Simulation summary

Au$_5$Sb (R32, No. 155), point defect Bi$_\text{Sb}$, substitution level 1/4; rev-vdW-DF2 (remark: doubtful: it includes the strain energy of another functional's geometry); substitution energy -0.01 eV
Hf$_3$S$_5$Se (Cm, No. 8), nanosheet, 2-layer; rVV10; hole mass (harmonic mean over directions) 0.233 m_e
ThSi2 (I41/amd), neutral Th vacancy, 30-atom cell, Th-rich; PET-MAD-S 1.6 (machine-learned potential); defect formation energy 3.77 eV
InGaAsBi (R3m), Zn substituting for In, 1 in 7; PBE+D3 (remark: doubtful: it includes the strain energy of another functional's geometry); substitution energy 0.29 eV